Calculations on TiMoP2 (space group P-3m1) with DFT-HSE06 yield a volume of 14.4 Å³ per atom.

Calculations on K4 Li3 Na1 S2 Se2 (space group Fmm2) with DFT-r2SCAN yield a formation energy of -1.38 eV per atom.

With DFT (LDA), we obtain for As1 B2 In2 N3 (space group Pmm2) a theoretical band gap of 0.00 eV.

With rVV10, we obtain for S4 Se2 Sn3 (space group C2/m) a bulk modulus of 35 GPa.